- tetragonal Hf4N2O5 in I4cm: TASK hole mass (harmonic mean over directions) 1.705 m_e
- tetragonal Ni2PdCuIn8 in P422: optPBE-vdW density of states within about 0.4 eV of the Fermi level 0.475 states/eV per atom